Computed values

GGA-PBE predicts that HgO in P63mc has an arithmetic mean of the Voigt and Reuss shear moduli of 7.44 GPa, an E_VRH of 21.58 GPa, an E − EZB of -7.91 meV per atom, a ν_VRH of 0.451, a speed of sound (longitudinal, polycrystalline) of 2.933 km/s and a S-wave velocity of the polycrystalline material of 0.877 km/s.